Calculated properties

clinocervantite (antimony(III,V) oxide), (001) surface, 6.5 Å slab by PBEsol => specific surface energy 1.28 J m⁻²
Cs2Ga3 in I4/mmm, (101) surface, 11.6 Å film by PET-MAD-S 1.6 (machine-learned potential) => specific surface energy 0.19 J m⁻²
ZrNbNO3 in #4, (100) surface, 14.9 Å slab by LDA (VWN) (remark: doubtful: it includes the strain energy of another functional's geometry) => specific surface energy 1.50 J m⁻²
Sc6Sn2O in P-3m1, (0001) surface, 15.3 Å film by r²SCAN+D3(BJ)-ATM => specific surface energy 1.47 J m⁻²
Zr2MoGe2 in #127, (100) surface, 10.2 Å slab by r²SCAN => specific surface energy 2.36 J m⁻²
RbNbAsO5Cl in #129, (100) surface, 13.4 Å slab by HSE06 => specific surface energy 0.41 J m⁻²
NbV2Ga2 in #12, (001) surface, 14.5 Å slab by HSE06 (remark: doubtful: it includes the strain energy of another functional's geometry) => specific surface energy 2.68 J m⁻²
SrNi2Ge in #166, (11-20) surface, 4.1 Å slab by PBEsol => specific surface energy 1.25 J m⁻²
La3PSe2 in #12, (010) surface, 6.4 Å slab by PET-OMat-S (machine-learned potential) => specific surface energy 1.14 J m⁻²
Au2AgIn in #119, (100) surface, 10.2 Å slab by HSE06 (remark: doubtful: it includes the strain energy of another functional's geometry) => specific surface energy 0.88 J m⁻²
ZrIrCu in Cmcm, (100) surface, 4.2 Å film by LDA (remark: doubtful: it includes the strain energy of another functional's geometry) => specific surface energy 2.54 J m⁻²
NbPd2 in #139, (110) surface, 9.4 Å slab by optB88-vdW (remark: doubtful: it includes the strain energy of another functional's geometry) => specific surface energy 1.89 J m⁻²
TaCo4Al5 in P4/mmm, (110) surface, 4.0 Å film by vdW-DF-cx (remark: doubtful: it includes the strain energy of another functional's geometry) => specific surface energy 2.53 J m⁻²
manganese tetraboride (MnB4) in #58, (010) surface, 10.7 Å slab by r²SCAN (remark: doubtful) => specific surface energy 4.02 J m⁻²
SrAuAs in P-6m2, (11-20) surface, 6.6 Å film by MACE-MPA-0 (machine-learned potential) => specific surface energy 0.70 J m⁻²
Sr2Pt2GaAl in Ibam, (110) surface, 11.4 Å film by HSE06 (remark: doubtful: it includes the strain energy of another functional's geometry) => specific surface energy 0.85 J m⁻²